Computed values

LDA gives LaPb2 (I41/amd) (remark: without LO-TO splitting) a highest phonon wavenumber at q = 0 (without LO–TO splitting) of 128 cm⁻¹.